Pnma NiSi(011) on P21/m V2O5(001) was studied in r2SCAN+rVV10 (remark: this method failed a lab check: work of separation), where its interface separation energy equals 1.44 J/m^2.
Pb(111) on LaScO3(001) (orthorhombic perovskite structure) was studied in r2SCAN+rVV10 (remark: this method failed a lab check: a work of adhesion's change between two substrates), where its work of interfacial separation per unit area equals 0.580 J/m^2, its work of adhesion (limited to the metal's work of cohesion) equals 0.581 J/m^2 and its wetting angle equals 75.6 °.
Within r2SCAN+rVV10, Pnma YAlO3(001) covered by F-43m TiPtSn(110) is found to have an interface separation energy of 1.85 J/m^2, a shortest nearest-neighbour distance across the interface of 1.91 angstrom and an interface dipole (ID) of 0.656 eV.
Cmc21 Ca3Ti2O7(110) on Fdd2 PdF4(100) was studied in r2SCAN+rVV10, where its interface separation energy equals 1.41 J/m^2, its shortest nearest-neighbour distance across the interface equals 2.00 angstrom and its interface dipole (ID) equals -4.05 eV.